When the V_O^× defect (site 1 of 2) in trirutile cobalt tantalate (supercell size: 36 atoms) is calculated with PBEsol, the M_tot per cell is 10 μB and the largest local spin magnetic moment μ_spin is 2.377 μB.
When a neutral Al interstitial in GaAl6Sb7 [I-4m2] (28-atom cell) is calculated with PBEsol (remark: doubtful), the M_tot per cell is 0.361 μB and the largest local spin magnetic moment μ_spin is 0.037 μB.